DFT results

HSE06+D3 predicts that tetrachlorosilane (SiCl4) (space group I-42m) (same cell size and shape as SiBr4) has a lowest zone-center optical phonon frequency (negative if imaginary) of 17.26 cm⁻¹.